Compound; System; Method; Remark; Result
gas-phase reaction SiH2I2 + NH3 → SiHI2(NH2) + H2; -; ωB97M-V//PBE0-D3(BJ); -; "reaction enthalpy at 298 K -51.6 kJ/mol; Gibbs energy of reaction at 298 K and 1 bar -47 kJ/mol; Gibbs energy of reaction at 500 K and 1 bar -45 kJ/mol; Gibbs energy of reaction at 700 K and 1 bar -44 kJ/mol"
gas-phase reaction Zn(hfac)2 + H2O → Zn(OH)(hfac) + Hhfac; hfac: hexafluoroacetylacetonato; PBE0-D3(BJ); not checked against measurements; "reaction enthalpy at 298 K 107.2 kJ/mol; reaction entropy at 298 K and 1 bar 62 J/(mol K)"
gas-phase reaction Ir(C5Me5)(chd) + H2 → IrH(chd) + C5Me5H; chd: 1,3-cyclohexadiene; ωB97M-V//PBE0-D3(BJ); not checked against measurements; "reaction enthalpy at 298 K 264.1 kJ/mol; Gibbs energy of reaction at 298 K and 1 bar 238 kJ/mol; Gibbs energy of reaction at 500 K and 1 bar 220 kJ/mol; Gibbs energy of reaction at 700 K and 1 bar 203 kJ/mol"
gas-phase reaction SiCl3(CH2CH2CH3) + Si(OCH3)(OSiH3)3 → SiCl2(OCH3)(CH2CH2CH3) + SiCl(OSiH3)3; "second reactant: a molecular model of a methoxy group; surface modeled: silica"; PBE0-D3(BJ)//ωB97X-D3(BJ); not checked against measurements; reaction enthalpy at 298 K -4.9 kJ/mol